Simulation summary

[HSE06 on r²SCAN+rVV10 geometries] zinc blende Zn0.67Mg0.33O doped with Hf on 4.17% of cation sites, charge-compensated by cation vacancies on 4.17% of cation sites, fully relaxed Zn28Mg16Hf2O48 supercell, one special quasi-random structure (remark: not checked against measurements): energy relative to the wurtzite phase = 41.0 meV per formula unit